DFT results

[r2SCAN+U] manganese chromium osmium oxide (Mn2CrOsO6) (space group R3): calculated band gap = 0.9 eV
[r2SCAN+rVV10] SiP2O7 (silicon pyrophosphate) (space group P63/m): magnetic moment = 0.0 μB/atom